First-principles data

tetragonal MgNiPdSb (No. 129) / r2SCAN, from the Fermi surface / average plasma frequency 5.11 eV
TbIr4B4 (P42/n) / r2SCAN+rVV10, from the Fermi surface / average plasma frequency 2.48 eV
cubic Ti₃Ta (No. 225) / r2SCAN+rVV10, from the Fermi surface / average plasma frequency 4.92 eV
FeCo3Ni4 (I4/mmm) / r2SCAN, from the Fermi surface / average plasma frequency 6.84 eV
rhombohedral Sn₂Te₃ (No. 166) / r2SCAN+rVV10, from the Fermi surface / average plasma frequency 3.84 eV
hexagonal UNi₃ (No. 194) / r2SCAN, from the Fermi surface / average plasma frequency 2.33 eV
tetragonal AuHgCd₂ (No. 139) / r2SCAN, from the Fermi surface / average plasma frequency 8.62 eV
tetragonal Zr₅Zn₄ (No. 139) / r2SCAN, from the Fermi surface / average plasma frequency 2.41 eV
orthorhombic Ag₄CdSn (No. 38) / r2SCAN, from the Fermi surface / average plasma frequency 7.15 eV
rhombohedral HfZrC₂ (No. 166) / r2SCAN, from the Fermi surface / average plasma frequency 3.48 eV
tetragonal KBa₃Hf₂Nb₂O₁₂ (No. 115) / r2SCAN+rVV10, from the Fermi surface / average plasma frequency 2.52 eV
K2HfTe2Cl (P-3m1) / r2SCAN+rVV10, from the Fermi surface / average plasma frequency 2.69 eV
cubic MgAu₄Zn₃ (No. 229) / r2SCAN, from the Fermi surface / average plasma frequency 8.84 eV
trigonal PdAu₃H (No. 156) / r2SCAN, from the Fermi surface / average plasma frequency 7.90 eV
monoclinic Cu₆Sn₅ / r2SCAN, from the Fermi surface / average plasma frequency 5.76 eV
tetragonal CsSr₂LaNi₈P₈ (No. 129) / r2SCAN, from the Fermi surface / average plasma frequency 4.07 eV